Calculated properties

[WC] rhombohedral Zr2FeCu3 [R-3m, rhombohedral], same cell size and shape as Zr2FePt3: calculated band gap = 0.00 eV
[DFT-LDA] rhombohedral KS3I [R3m, rhombohedral]: calculated band gap = 0.00 eV
[PBE0] tetragonal InAlSb2 [P-4m2, tetragonal], under uniaxial strain of +2.4% in the [001] direction: calculated band gap = 1.83 eV
[HSE06@PBE] orthorhombic MgCdSn2O6 [Pmn21, orthorhombic]: calculated band gap = 3.12 eV
[vdW-DF-C09] orthorhombic BrF3 [Cmc21, orthorhombic], ε_biax = +1% in the (001) plane (remark: doubtful: it relaxed to a cell whose proportions differ from the given one's by over 8%): calculated band gap = 1.70 eV
[GGA-PBEsol] TaNb3N4 [C2], +1.5% shear strain between [100] and [001] (remark: doubtful: the k-points may have missed a band edge, or a crossing of bands): calculated band gap = 0.36 eV
[HSE06@PBE] W2Mo2Se3Te5 [P3m1]: calculated band gap = 0.93 eV
[HSE06@PBE] tetragonal Ge2SiN4 [I-42d, tetragonal], ε_biax = +1% in the (001) plane: calculated band gap = 3.92 eV
[GW (G₀W₀@PBE)] hexagonal SnSiC2 [P63mc, hexagonal]: calculated band gap = 1.70 eV
[HSE06@PBE] orthorhombic LiLa4AuO8 [Cmmm, orthorhombic], under uniaxial strain of +3% in the [001] direction: calculated band gap = 3.38 eV
[HSE06@PBE] cubic Cs2LiSbI6 [Fm-3m, cubic], under biaxial strain of +1.5% in the (001) plane, other dimensions fixed: calculated band gap = 2.23 eV
[GGA-PBE] trigonal Ru4Ir [P-3m1, trigonal], -1.5% strain along the [0001] axis, no transverse cell relaxation: calculated band gap = 0.00 eV